{"compound": "LiHf2Re", "space_group": "Fm-3m", "method": "DFT (r2SCAN)", "density [g/cm³]": 13.04, "energy above competing phases [meV/atom]": 8, "cohesive energy [eV/atom]": 5.65, "states at Fermi level [per eV per atom]": 0.71}
{"compound": "Dy3Al5O12", "space_group": "Ia-3d", "method": "HSE06+D3", "density [g/cm³]": 6.42, "energy above competing phases [meV/atom]": 10, "lab value": "density 6.2 g/cm³ (garnet)"}
{"compound": "In7CrSi4F24", "space_group": "P-43m", "method": "PBE0", "density [g/cm³]": 3.83, "energy above competing phases [meV/atom]": 76}
{"compound": "AgGe2As3", "space_group": "Cc", "method": "DFT (r2SCAN)", "density [g/cm³]": 5.53, "energy above competing phases [meV/atom]": 73, "cohesive energy [eV/atom]": 3.19, "states at Fermi level [per eV per atom]": 0.05}
{"compound": "PdSc8In7F48", "space_group": "P-1", "method": "DFT (r2SCAN)", "density [g/cm³]": 3.78, "energy above competing phases [meV/atom]": 10, "cohesive energy [eV/atom]": 4.93}
{"compound": "Nb4MoSe10", "space_group": "R3m", "method": "DFT (r2SCAN)", "density [g/cm³]": 6.02, "energy above competing phases [meV/atom]": 9, "cohesive energy [eV/atom]": 4.72, "states at Fermi level [per eV per atom]": 0.26}
{"compound": "Ba3NiTa2O9", "space_group": "P-3m1", "method": "r2SCAN+U", "density [g/cm³]": 7.95, "energy above competing phases [meV/atom]": -55, "lab value": "density 8.017 g/cm³ (1:2 ordered hexagonal perovskite, theoretical density from lattice parameters)"}
{"compound": "Pb8HfTi7O24", "space_group": "Pm-3m", "method": "hybrid DFT (HSE06)", "density [g/cm³]": 8.60, "energy above competing phases [meV/atom]": 54}
{"compound": "cesium hexachlorogermanate (Cs2GeCl6)", "space_group": "Fm-3m", "method": "r2SCAN+rVV10", "density [g/cm³]": 3.50, "energy above competing phases [meV/atom]": -62, "cohesive energy [eV/atom]": 3.24, "lab value": "density 3.45 g/cm³ ((NH4)2PtCl6 type, single crystal)"}
{"compound": "Pt5Cu2", "space_group": "C2/c", "method": "DFT (r2SCAN)", "density [g/cm³]": 18.19, "energy above competing phases [meV/atom]": 77, "cohesive energy [eV/atom]": 5.22, "states at Fermi level [per eV per atom]": 0.91}
{"compound": "TlAg7Au8F32", "space_group": "I422", "method": "PBE0", "density [g/cm³]": 6.70, "energy above competing phases [meV/atom]": 3}
{"compound": "high-pressure clinoenstatite (magnesium metasilicate)", "method": "r2SCAN+U", "density [g/cm³]": 3.30, "lab value": "MgSiO3 (enstatite, Pbca): density 3.209 g/cm³ (298 K, specific gravity)"}